First-principles data

Σ11(113) rhodium grain boundary with hydrogen segregated to interstices 1 and 2 / PET-MAD (a learned potential) / energy of segregation per defect -0.133 eV / grain boundary energy per unit area 0.0720 J/m² / GB excess volume 0.422 Å
(10-12) ruthenium grain boundary with carbon atoms occupying interstices 2 and 3 / PET-MAD (a learned potential) / energy of segregation per defect -0.469 eV / grain boundary energy per unit area -0.136 J/m² / GB excess volume 0.770 Å
Mo Σ7(123) GB co-doped with P (interstitial site 1) and Cl (loose substitutional site) / r²SCAN / energy of segregation per defect -1.84 eV / grain boundary energy per unit area -1.14 J/m² / GB excess volume 1.76 Å / area-specific resistance (ASR) 1.482 fΩ m²
Mo Σ9(114) GB + S_i (site 1, 2× cell) / PET-MAD (a learned potential) / energy of segregation per defect -2.40 eV / GB excess volume 0.466 Å
Σ7(123) tungsten grain boundary containing an interstitial sulfur impurity at site 1 / PET-MAD (a learned potential, grain ang: 18, relaxed ang: 13) / energy of segregation per defect -3.48 eV / GB excess volume 0.723 Å
Cu Σ17(410) GB with interstitial C at site 2 and substitutional S at the small-volume site / PET-MAD (a learned potential) / energy of segregation per defect -0.78 eV / grain boundary energy per unit area 0.00747 J/m² / GB excess volume 0.933 Å
a Σ17(334) grain boundary in Mo with its tight atom taken out, in a 2-fold cell / PET-MAD (a learned potential) / energy of segregation per defect -2.02 eV / grain boundary energy per unit area 1.96 J/m² / GB excess volume 0.187 Å
a Σ9(221) grain boundary in Cu with O in hole 1 and O in hole 2 and O for its tight atom / PET-MAD (a learned potential) / energy of segregation per defect -0.761 eV / grain boundary energy per unit area -1.03 J/m² / GB excess volume 1.62 Å
Σ7 twist (111) grain boundary in Cu with its roomy atom taken out, in a 2-fold cell / PET-MAD (a learned potential) / energy of segregation per defect -0.471 eV / grain boundary energy per unit area 0.505 J/m² / GB excess volume 0.200 Å
Σ19(116) boundary in copper with a tight-site vacancy and carbon occupying both interstice 2 and the spacious substitutional site / PET-MAD (a learned potential) / energy of segregation per defect -1.13 eV / grain boundary energy per unit area -0.109 J/m² / GB excess volume 0.611 Å
Σ5(210) grain boundary in iridium with phosphorus segregated to interstitial site 1 / r²SCAN / energy of segregation per defect -2.42 eV / grain boundary energy per unit area -0.721 J/m² / GB excess volume 0.844 Å / area-specific resistance (ASR) 0.6317 fΩ m²
(10-11) GB in Ru with S substituting for Ru at the site of large Voronoi volume / r²SCAN / energy of segregation per defect -0.562 eV / grain boundary energy per unit area -0.112 J/m² / GB excess volume 1.21 Å / area-specific resistance (ASR) 0.5858 fΩ m²
Cu Σ9(221) GB + S_i (site 3, 2× cell) / PET-MAD (a learned potential) / energy of segregation per defect -0.485 eV / GB excess volume 0.633 Å
O-doped Ru (10-13) GB (interstitial positions 1 and 2 plus the small-volume substitutional position) / r²SCAN / energy of segregation per defect -1.38 eV / grain boundary energy per unit area -2.18 J/m² / GB excess volume 1.24 Å / area-specific resistance (ASR) 1.243 fΩ m²
Mo Σ3(112) grain boundary with C at interstitial site 1 (2-fold supercell) / PET-MAD (a learned potential) / energy of segregation per defect -1.28 eV / GB excess volume 0.300 Å
2-fold supercell of the second variant of the (20-23) grain boundary in ruthenium with the atom at its most crowded site removed / PET-MAD (a learned potential) / energy of segregation per defect -0.967 eV / grain boundary energy per unit area 2.00 J/m² / GB excess volume 0.283 Å
Mo Σ27(552) with C_i at site 2 and S_Mo at the tight GB site / r²SCAN / energy of segregation per defect -2.43 eV / grain boundary energy per unit area 0.138 J/m² / GB excess volume 0.688 Å / area-specific resistance (ASR) 1.084 fΩ m²
a Σ3(111) grain boundary in Ir with H in hole 2 and H in hole 3, in a 3-fold cell / PET-MAD (a learned potential) / energy of segregation per defect 0.0973 eV / grain boundary energy per unit area 0.239 J/m² / GB excess volume 0.256 Å
Σ3(112) GB in W with P segregated to the large-volume substitutional site / r²SCAN / energy of segregation per defect -1.04 eV / grain boundary energy per unit area -0.519 J/m² / GB excess volume 1.02 Å / area-specific resistance (ASR) 1.651 fΩ m²
Ir Σ11(113) GB + B_i (site 1) + H_i (site 2) / PET-MAD (a learned potential) / energy of segregation per defect -0.575 eV / grain boundary energy per unit area -1.04 J/m² / GB excess volume 0.725 Å
Ru (10-15) GB with C_i (site 1) + S_Ru (loose site) / PET-MAD (a learned potential) / energy of segregation per defect -0.864 eV / grain boundary energy per unit area 0.834 J/m² / GB excess volume 0.741 Å
a Σ3(111) grain boundary in Ir with C in hole 1, in a 3-fold cell / PET-MAD (a learned potential) / energy of segregation per defect 0.144 eV / grain boundary energy per unit area 0.197 J/m² / GB excess volume 0.313 Å
a Σ13(134) grain boundary in Ir with Cl for its roomy atom / PET-MAD (a learned potential) / energy of segregation per defect -2.37 eV / grain boundary energy per unit area 0.683 J/m² / GB excess volume 0.853 Å
Σ3(112) grain boundary in W with H at interstitial sites 1 and 3 / PET-MAD (a learned potential, grain ang: 19, relaxed ang: 12) / energy of segregation per defect -0.551 eV / grain boundary energy per unit area -0.702 J/m² / GB excess volume 0.360 Å